First-principles data

cubic CaCeReH6 (F-43m) | DFT (r2SCAN) | density 6.22 g/cm³ | energy above competing phases -77 meV/atom | cohesive energy 3.67 eV/atom